First-principles data

monoclinic HfO2, F_i–Y_Hf by r²SCAN (remark: the host may rearrange around Y_Hf–F_i(-1); Y_Hf–F_i can rearrange into a lower defect; the host may rearrange around F_i(0); F_i can rearrange into a lower defect) → binding energy (Y_Hf′ + F_i× → (Y_Hf-F_i)′, positive if bound) 0.58 eV